{"compound": "Mo(110)-(2×1) with 0.5 ML of O in threefold hollow sites", "system": "surface Mo atom (bonded to H, O and 10 Mo; 1.2 Å below the adsorbate-free surface's top heavy atom) beside reacted BuSH (split into C4H9S (on Mo) and H (on Mo)), coverage 0.89 per nm²", "method": "r2SCAN+rVV10", "remark": "other products may be lower", "length of the Mo–H bond [Å]": 1.98, "length of the Mo–O bond [Å]": 2.04, "shortest Mo-Mo bond distance [Å]": 2.60, "longest Mo-Mo bond distance [Å]": 3.21}